Within HSE06 with spin–orbit coupling, electrons in BaHfV2O8 in P-3m1 is found to have a thermopower S with 1e+18 carriers/cm³ at 900 K of -739 uV/K, a thermopower S with 1e+19 carriers/cm³ at 900 K of -541 uV/K, a thermopower S with 1e+20 carriers/cm³ at 900 K of -345 uV/K and a thermopower S with 1e+21 carriers/cm³ at 900 K of -166 uV/K.
Within r2SCAN+U, Ca2Ni3O8 in C2/m (at 300 K) is found to have a 50% quantile of the κL-weighted phonon frequency distribution of 87 cm⁻¹ and a 90% quantile of the κL-weighted phonon frequency distribution of 220 cm⁻¹.